compound; space group; system; functional; remark; result
Pd5In6; C2/m; Ag_{Pd} center (site 3 of 3), 1 of 15 replaced; DFT-r2SCAN; -; "lattice constant a 8.015 Å; lattice constant b 13.60 Å; lattice constant c 4.581 Å; mean distance from the doped site to its 14 nearest neighbours 3.027 Å; change in volume per atom 0.608 %"
Cs3IrF6; C2/m; neutral V_{Cs} center (9-fold site), 30-atom supercell; DFT-r2SCAN; doubtful: differences from other cells or methods may come from unequal k-meshes, smearings or other settings; largest spin moment on one atom 0.309 μB
Sr2PdCu4Sb3; P-4m2; -; DFT-r2SCAN; -; density of states within about 0.4 eV of the Fermi level 0.277 states/eV per atom
InGaSe3; Cmc21; -; r²SCAN+D3(BJ); -; mean electron mass 0.15 m_e
Sc3MoN4; P2/c; B_{N} center (next to 1 Mo and 5 Sc), 1 of 16 replaced; DFT-HSE06; -; density of states within about 0.4 eV of the Fermi level 0.145 states/eV per atom
ordered Mg0.5Cd0.25Zn0.25O; Pm; Ga_{Cd} center (site 1 of 2), 1 of 4 replaced; DFT-r2SCAN; -; substitution energy -1.22 eV
ordered Mg2.5Cd0.5Ga; Amm2; -; DFT-r2SCAN; -; calculated band gap 0.00 eV
SnSi4C2Ge3; Imm2; (100) surface, 7.0 Å film; r²SCAN+D3(BJ); -; calculated band gap 0.29 eV